Computed values

(101) tetragonal Fr2PoCl4Br2 surface [I4/mmm, #139], 12.4 Å film
functional: HSE06 hybrid DFT
calculated bandgap: 4.0 eV

Sn2SSe3 [Pmn21], sheet, 1 layer
functional: HSEsol
calculated bandgap: 1.5 eV

(001) monoclinic CsI4 surface [P21/c, #14], 20.4 Å film
functional: HSE06 hybrid DFT
calculated bandgap: 2.7 eV

rhombohedral Au2SnSb [R-3m, #166]
functional: DFT-LDA
calculated bandgap: 0.0 eV

(11-20) rhombohedral BeHgS2 surface [R3m, #160], 3.7 Å film
functional: HSE12
calculated bandgap: 3.8 eV

Li3YAs2, (10-10) surface slab, about 11 Å thick (on the ordered crystal's own axes), with Na for the outermost Li
functional: HSEsol
calculated bandgap: 0.6 eV

Ba4CaZn, (101) film, about 8 Å thick (on the ordered crystal's own axes)
functional: HSE12
calculated bandgap: 0.0 eV

FePTe [P21/c], (001) surface, 11.0 Å film
functional: HSE06 hybrid DFT
calculated bandgap: 0.0 eV

MgAg2SiS4 [I-42m]
functional: HSE06 hybrid DFT
calculated bandgap: 2.7 eV

US2Cl2 [R-3m]
functional: HSE06+D3(BJ)
calculated bandgap: 2.6 eV

(101) tetragonal ScMo2Al4 surface [I4/mmm, #139], 12.3 Å film
functional: DFT-LDA
calculated bandgap: 0.0 eV

AgCo2NiF8 [Cmmm]
functional: HSEsol
remark: not the ground state
calculated bandgap: 0.0 eV